Computed values

Task: estimate the PET-OMat-S (machine-learned potential) result for Co4AgRu5 (P4/mmm).
Answer: elastic constant C44 126.7 GPa, Poisson's ratio from the Hill-averaged bulk and shear moduli 0.301, longitudinal wave speed c_L in a polycrystal 5.552 km/s, polycrystalline transverse sound velocity 2.961 km/s and Debye characteristic temperature from elastic data 419.9 K

Task: estimate the PET-MAD-S 1.6 (machine-learned potential) result for BaPd3Ge (barium palladium germanide) (I4mm).
Answer: elastic constant C44 29.26 GPa, Poisson's ratio from the Hill-averaged bulk and shear moduli 0.379, longitudinal wave speed c_L in a polycrystal 3.766 km/s, polycrystalline transverse sound velocity 1.660 km/s and Debye characteristic temperature from elastic data 203.4 K

Task: estimate the SevenNet-0 (machine-learned potential) result for Rb2NaFeH6 (rubidium sodium iron hydride) (P-3m1).
Answer: elastic constant C44 6.44 GPa, Poisson's ratio from the Hill-averaged bulk and shear moduli 0.276, longitudinal wave speed c_L in a polycrystal 3.028 km/s, polycrystalline transverse sound velocity 1.685 km/s and Debye characteristic temperature from elastic data 221.2 K

Task: estimate the MACE-MPA-0 (machine-learned potential) result for the Ta-Nb-Co-Cu compound TaNbCo3Cu (R3m).
Answer: elastic constant C44 63.40 GPa, Poisson's ratio from the Hill-averaged bulk and shear moduli 0.347, longitudinal wave speed c_L in a polycrystal 5.494 km/s, polycrystalline transverse sound velocity 2.656 km/s and Debye characteristic temperature from elastic data 379.1 K

Q: What does PET-MAD-S 1.6 (machine-learned potential) give for Mg4Li3Ge (magnesium lithium germanide) (R-3m)?
A: The elastic constant C44 is 14.81 GPa, the Poisson's ratio from the Hill-averaged bulk and shear moduli is 0.355, the longitudinal wave speed c_L in a polycrystal is 4.778 km/s, the polycrystalline transverse sound velocity is 2.267 km/s and the Debye characteristic temperature from elastic data is 284.2 K.

Q: What does SevenNet-l3i5 (machine-learned potential) give for the Ta-Co-Al compound TaCoAl (P-62m)?
A: The elastic constant C44 is 80.92 GPa, the Poisson's ratio from the Hill-averaged bulk and shear moduli is 0.422, the longitudinal wave speed c_L in a polycrystal is 5.058 km/s, the polycrystalline transverse sound velocity is 1.857 km/s and the Debye characteristic temperature from elastic data is 259.1 K.

Q: What does PET-OMat-S (machine-learned potential) give for the Ti-Ru-Al compound Ti4Ru5Al (P4/mmm)?
A: The elastic constant C44 is 84.99 GPa, the Poisson's ratio from the Hill-averaged bulk and shear moduli is 0.280, the longitudinal wave speed c_L in a polycrystal is 6.409 km/s, the polycrystalline transverse sound velocity is 3.541 km/s and the Debye characteristic temperature from elastic data is 482.6 K.

Task: estimate the MACE-MPA-0 (machine-learned potential) result for TiMoNbO6 (titanium molybdenum niobium oxide) (P-31c) (remark: not the ground state).
Answer: elastic constant C44 88.72 GPa, Poisson's ratio from the Hill-averaged bulk and shear moduli 0.316, longitudinal wave speed c_L in a polycrystal 7.224 km/s, polycrystalline transverse sound velocity 3.746 km/s and Debye characteristic temperature from elastic data 546.1 K

Q: What does SevenNet-0 (machine-learned potential) give for the Hf-Zn-Bi compound Hf6ZnBi2 (P-62m)?
A: The elastic constant C44 is 30.87 GPa, the Poisson's ratio from the Hill-averaged bulk and shear moduli is 0.404, the longitudinal wave speed c_L in a polycrystal is 3.139 km/s, the polycrystalline transverse sound velocity is 1.262 km/s and the Debye characteristic temperature from elastic data is 151.2 K.

Task: estimate the CHGNet 0.3.0 (machine-learned potential) result for Ac2CrAlO6 (actinium chromium aluminum oxide) (P4/mmm) (remark: not the ground state).
Answer: elastic constant C44 76.69 GPa, Poisson's ratio from the Hill-averaged bulk and shear moduli 0.321, longitudinal wave speed c_L in a polycrystal 5.650 km/s, polycrystalline transverse sound velocity 2.900 km/s and Debye characteristic temperature from elastic data 420.0 K

Task: estimate the SevenNet-l3i5 (machine-learned potential) result for SnReF6 (tin rhenium fluoride) (R-3).
Answer: elastic constant C44 11.05 GPa, Poisson's ratio from the Hill-averaged bulk and shear moduli 0.239, longitudinal wave speed c_L in a polycrystal 1.579 km/s, polycrystalline transverse sound velocity 0.925 km/s and Debye characteristic temperature from elastic data 117.0 K

Q: What does DFT (LDA) give for CrAs2 (P-6m2)?
A: The elastic constant C44 is 63.38 GPa, the Poisson's ratio from the Hill-averaged bulk and shear moduli is 0.292, the longitudinal wave speed c_L in a polycrystal is 5.329 km/s, the polycrystalline transverse sound velocity is 2.889 km/s and the Debye characteristic temperature from elastic data is 378.7 K.

Q: What does Stillinger-Weber (force field) give for ordered Cd0.625Zn0.375Se0.75Te0.25 (R3m)?
A: The elastic constant C44 is 22.88 GPa, the Poisson's ratio from the Hill-averaged bulk and shear moduli is 0.297, the longitudinal wave speed c_L in a polycrystal is 3.991 km/s, the polycrystalline transverse sound velocity is 2.145 km/s and the Debye characteristic temperature from elastic data is 237.6 K.

Task: estimate the PET-OMat-S (machine-learned potential) result for Li3AgLu4S8 (lithium silver lutetium sulfide) (P-3m1).
Answer: elastic constant C44 8.85 GPa, Poisson's ratio from the Hill-averaged bulk and shear moduli 0.322, longitudinal wave speed c_L in a polycrystal 3.807 km/s, polycrystalline transverse sound velocity 1.953 km/s and Debye characteristic temperature from elastic data 239.3 K

Task: estimate the SevenNet-0 (machine-learned potential) result for KCuC2 (potassium copper carbide) (P4/mmm).
Answer: elastic constant C44 1.70 GPa and Poisson's ratio from the Hill-averaged bulk and shear moduli 0.280

Q: What does PET-OMAD-S (machine-learned potential) give for SrScS2 (R-3m)?
A: The elastic constant C44 is 66.06 GPa, the Poisson's ratio from the Hill-averaged bulk and shear moduli is 0.245, the longitudinal wave speed c_L in a polycrystal is 5.985 km/s, the polycrystalline transverse sound velocity is 3.477 km/s and the Debye characteristic temperature from elastic data is 417.2 K.